First-principles data

| compound | symmetry | case | method | remark | result |
|---|---|---|---|---|---|
| cubic Pb2ZrTiO6 | #225 | - | PBEsol | - | reciprocal of the direction-averaged inverse hole effective mass 0.442 m_0 |
| orthorhombic K2S | #62 | - | vdW-DF-C09 | - | reciprocal of the direction-averaged inverse hole effective mass 1.823 m_0 |
| rhombohedral InGaO3 | #161 | - | PBE+D3(BJ) | - | reciprocal of the direction-averaged inverse hole effective mass 1.542 m_0 |
| rhombohedral Zn2SnSiO6 | #146 | +3% (11-20) biaxial strain | LDA | - | reciprocal of the direction-averaged inverse hole effective mass 2.016 m_0; ΔE vs. the undeformed cell 18.59 meV per atom; average in-plane stress (σ_xx + σ_yy)/2 (tensile > 0) 9.803 GPa |
| monoclinic ordered Sn0.25Ge0.75Se | #6 | -0.75% (001) biaxial strain | rev-vdW-DF2 | - | reciprocal of the direction-averaged inverse hole effective mass 0.370 m_0; ΔE vs. the undeformed cell 0.881 meV per atom; average in-plane stress (σ_xx + σ_yy)/2 (tensile > 0) -0.698 GPa |
| cubic K2SnBr6 | Fm-3m | - | PBEsol | doubtful | reciprocal of the direction-averaged inverse hole effective mass 1.026 m_0 |
| rhombohedral ordered AlP0.5As0.5 | #160 | - | PBE | - | reciprocal of the direction-averaged inverse hole effective mass 0.292 m_0 |
| HfSnSi2O8 | I-4m2 | - | mBJ | - | reciprocal of the direction-averaged inverse hole effective mass 2.946 m_0 |